Simulation summary

According to HSE06+D3(BJ), the neutral H interstitial in trigonal MoS8TiW2 in P3m1 (48-atom cell) has a N(E) within ~0.4 eV of EF of 0.098 states/eV per atom.
At the r²SCAN level, tetragonal Al2CaZn4 in I4/mmm shows a N(E) within ~0.4 eV of EF of 0.369 states/eV per atom.
According to LDA, monoclinic GaIn2S4 in P21/m has a N(E) within ~0.4 eV of EF of 0.207 states/eV per atom.
At the HSE06 level, rhombohedral CrMn3S6 in R-3 shows a N(E) within ~0.4 eV of EF of 0.274 states/eV per atom, a spin polarization P close to the Fermi level of 94.63 % and a largest on-site spin moment of 3.852 Bohr magnetons.
At the HISS level, a neutral missing Sn atom in tetragonal Au5Ga2LaSn in P4/mmm (36-atom cell) shows a N(E) within ~0.4 eV of EF of 0.291 states/eV per atom.
At the HSE06 level, Mo at the Hf position (13-fold site) in hexagonal CoGa2Hf6 in P-62m (5.56% Mo) shows a N(E) within ~0.4 eV of EF of 0.688 states/eV per atom.
According to r²SCAN, P at the Se position (next to 3 Ca and 3 La) in trigonal Ca2LaSe3 in P-3m1 (1 in 12) has a N(E) within ~0.4 eV of EF of 0.259 states/eV per atom.
According to PBEsol, La substituting for Ba in BaSi2 in R-3m (1 in 8) (remark: doubtful) has a N(E) within ~0.4 eV of EF of 0.339 states/eV per atom.
According to AM05, a neutral Au vacancy (4-fold site) in CaAu2GaAl in P4/nmm (30-atom cell) has a N(E) within ~0.4 eV of EF of 0.438 states/eV per atom.
According to HSEsol, Bi at the Fe position in L12 Fe3Ge (8.33% Bi) has a N(E) within ~0.4 eV of EF of 0.285 states/eV per atom, a spin polarization P close to the Fermi level of -20.79 %, a M_tot per cell of 32.64 Bohr magnetons and a largest on-site spin moment of 3.114 Bohr magnetons.
At the r2SCAN+SOC level, I substituting for Te in Pt2Te in P63/mmc (1 in 8) shows a N(E) within ~0.4 eV of EF of 0.473 states/eV per atom.
According to optB86b-vdW, Ta at the Hf position in C15 Fe2Hf in Fd-3m (25% Ta) has a N(E) within ~0.4 eV of EF of 1.010 states/eV per atom, a spin polarization P close to the Fermi level of -18.19 %, a M_tot per cell of 12.15 Bohr magnetons and a largest on-site spin moment of 1.715 Bohr magnetons.